DFT results

We ran PET-OMat-S (machine-learned potential) on CoAl4Ni2Cu [P4mm] and found that its ΔEf is -0.54 eV per atom. When Hg2Ge2PAs3 [Pc] is calculated with DFT (PBEsol), the ΔEf is 0.03 eV per atom. We ran AM05 on Pt2In3 [P-3m1] and found that its ΔEf is -0.45 eV per atom. When MoSn4C5 [P3m1] is calculated with BEEF-vdW, the ΔEf is 0.80 eV per atom. We ran PET-OMat-S (machine-learned potential) on TaVPt2 [P4/mmm] and found that its ΔEf is -0.58 eV per atom. When Sc2Ni2S7 [Fd-3m] is calculated with DFT (r2SCAN), the ΔEf is -1.05 eV per atom. We ran r2SCAN+rVV10 on Co3PtNi2 [P2/m] and found that its ΔEf is -0.03 eV per atom. We ran hybrid DFT (HSE06) on Zn3Se2Te [I-4m2] and found that its ΔEf is -0.76 eV per atom. We ran hybrid DFT (HSE06) on HgZn4Se2Te3 [R3m] and found that its ΔEf is -0.59 eV per atom. When BaMn2Si2 [I4/mmm] is calculated with r2SCAN-L (remark: doubtful: it includes the strain energy of another functional's geometry), the ΔEf is -0.33 eV per atom. We ran DFT (r2SCAN) on FeCo2Ni [P4/mmm] and found that its ΔEf is -0.07 eV per atom. We ran WC on BaTa4C6 [P4/mmm] and found that its ΔEf is 0.48 eV per atom. When HfMo2S8 [P-3m1] is calculated with DFT (PBEsol) (remark: doubtful: it includes the strain energy of another functional's geometry), the ΔEf is -0.48 eV per atom. We ran hybrid DFT (HSE06) on Y6In2CN [P4/mmm] (remark: doubtful: it includes the strain energy of another functional's geometry) and found that its ΔEf is -0.94 eV per atom. When TiCu2Zn [P4/mmm] is calculated with SCAN (remark: doubtful: it includes the strain energy of another functional's geometry), the ΔEf is -0.12 eV per atom. We ran DFT (r2SCAN) on In4Al2Sb3As3 [P3m1] and found that its ΔEf is -0.31 eV per atom. We ran BLYP on Pb3SnHg2Te6 [Cmmm] (remark: doubtful: it includes the strain energy of another functional's geometry) and found that its ΔEf is -0.16 eV per atom. We ran DFT (PBEsol) on YZrSbO6 [P312] and found that its ΔEf is -2.78 eV per atom. When YF3 [P63/mmc] is calculated with DFT (r2SCAN), the ΔEf is -4.45 eV per atom. Experimentally, YF3 (Pnma) has a formation enthalpy of -1718.8 kJ/mol (298 K). We ran SCAN+rVV10 on Zr5Mn3 [P4/mmm] and found that its ΔEf is 0.04 eV per atom. We ran DFT (PBEsol) on AlRhH6 [R-3m] and found that its ΔEf is 0.16 eV per atom. When Sc2NiGaO6 [R3] is calculated with DFT (r2SCAN), the ΔEf is -2.65 eV per atom. When Ga2Al2N3P [R3m] is calculated with hybrid DFT (HSE06) (remark: doubtful: it includes the strain energy of another functional's geometry), the ΔEf is -0.73 eV per atom. We ran AM05 on Bi2VAsO8 [I-4] and found that its ΔEf is -1.59 eV per atom.